Na-Mn-Bi compound NaMnBi (space group P4/nmm); r²SCAN+rVV10 and HSE06; static dielectric constant ε0: 13.8
melilite-type Y2Be2SiO7; DFT-r2SCAN; static dielectric constant ε0: 10.7
rubidium iron sulfide Rb4Fe2S5 (space group P-1); r²SCAN+rVV10 and HSE06; static dielectric constant ε0: 8.0
ordered Sr0.25Ca0.75Se (space group Cmmm); r²SCAN and r²SCAN+rVV10; static dielectric constant ε0: 10.8
HfFeRuSi (space group F-43m); DFT-r2SCAN; static dielectric constant ε0: 49.0
Cu(PF6)F (space group Imma); r²SCAN and HSE06; static dielectric constant ε0: 4.9
Ca3Ru2O7 (space group Cmc21); PBEsol+U; static dielectric constant ε0: 19.7
lanthanum copper palladium oxide La2CuPdO6 (space group P21/c); PBEsol+U; static dielectric constant ε0: 23.1
monoclinic Sr2CaWO6; DFT-r2SCAN; static dielectric constant ε0: 19.7
Al11O15N (space group P1); DFT-r2SCAN; static dielectric constant ε0: 8.8
alpha-NiMoO4; PBEsol+U; static dielectric constant ε0: 10.2
BaSr2(PO4)2 (space group R-3m); DFT-r2SCAN; static dielectric constant ε0: 12.5